Ti2MnRh2CuGa2 (space group P-4m2), neutral Mn-on-Ga antisite, 32-atom cell, from the pure elements / DFT-PBEsol / formation energy 1.6 eV
Mn2ErSi2 (space group I4/mmm) / DFT (r2SCAN) (remark: doubtful: the run may have ended in a false, metastable or unconverged electronic or spin state) / density of states within about 0.2 eV of the Fermi level 1.276 states/eV per atom / spin polarisation near the Fermi level -74.21 %
Ti4Au4Al3In (space group Imm2) / DFT (r2SCAN) / volume 17 Å³/atom
Al2CuPtTi2 (space group P-6m2), Mn(Ti) center, sublattice concentration 1/16 / hybrid DFT (HSE06) (remark: doubtful: the cells may be in different spin or electronic states, so their differences needn't come from the stated change) / substitution energy -1.3 eV
Nb4Ta3CN6 (space group P3m1) / DFT (r2SCAN) / density of states within about 0.4 eV of the Fermi level 0.253 states/eV per atom
Al2B4N5P (space group R3), sheet, 1 layer / GW (G₀W₀@r2SCAN) / theoretical smallest direct gap 3.850 eV
BaPdP (space group I41md), (100) surface, 4.4 Å film / hybrid DFT (HSE06) / work function 2.0 eV
A15 IrNb3, Rh(Nb) center, sublattice concentration 1/24 / optB86b-vdW / density of states within about 0.4 eV of the Fermi level 0.805 states/eV per atom
MoV(311) surface (space group Fd-3m), 11.0 Å thick / DFT (r2SCAN) / mean distance to the nearest neighbour 2.541 Å / distance between the film's outermost nuclei 10.19 Å / shortest distance between two atoms 2.448 Å
La4PoTe3 (space group Pm-3m), Va(Te) (q = 0) center, 32-atom simulation cell / DFT (r2SCAN) / mean outward shift of the defect site's first shell of neighbours 0.021 Å / largest shift of a host atom 0.023 Å
Cd2Ag4Ge2SeSTe6 (space group Pm) / DFT (LDA) (remark: doubtful: it includes the strain energy of another functional's geometry) / formation energy -0.1 eV/atom
PdMg3, (11-20) slab, ~12 Å thick / hybrid DFT (HSE06) / work function 3.8 eV